## NbWSSe3 (space group P3m1), at 4 GPa
r2SCAN+D3(BJ) results
remark: without LO-TO splitting
highest phonon wavenumber at q = 0 (without LO–TO splitting): 415 1/cm

## cubic CsAg3Br4 (space group Pm-3m, No. 221)
r2SCAN results
ΔHf: -0.7 eV atom⁻¹

## TiRu3C (space group Pm-3m)
LAK results
DOS within ~0.2 eV of EF: 0.270 states/eV per atom

## rhombohedral Ba2OsBiO6 (space group R-3, No. 148), at 6 GPa
HSE06 results
remark: not the ground state
volume: 15 Å³/atom

## rhombohedral AlBP2 (space group R3m, No. 160), at 1.5 GPa
r2SCAN-L results
volume: 16 Å³/atom

## orthorhombic AcAg2BS4 (space group I222, No. 23), -2.4% uniaxial strain along [100]
rMGGAC results
computed bandgap: 1.1 eV

## half-Heusler ZrIrSb
PBEsol results
average electron effective mass: 0.40 m₀

## cubic Zr3TaN (space group Pm-3m, No. 221)
SevenNet-0 (machine-learned potential) results
speed of sound (longitudinal, polycrystalline): 5.088 km/s
transverse elastic wave velocity in the polycrystal: 2.477 km/s
Debye temperature from elastic constants: 311.8 K

## wurtzite MgTe
LDA results
computed bandgap: 2.1 eV
experiment: band gap = 3.49 eV (β, wurtzite, direct)

## rhombohedral LiFeZr2O6 (space group R3, No. 146)
r2SCAN+rVV10 results
volume: 11 Å³/atom

## rhombohedral ScSbNi2O6 (space group R3, No. 146)
r2SCAN+rVV10 results
remark: not the ground state
total magnetic moment per atom: 0.4 Bohr magnetons per atom

## monoclinic K3GeSe3 (space group C2/m, No. 12), -3.6% biaxial strain in the (010) plane, other dimensions held
r2SCAN results
softest optical mode frequency at q = 0 (negative if unstable): 55.19 1/cm
mean electronic dielectric constant ε∞: 4.193
orientationally averaged refractive index in the long-wavelength limit: 2.048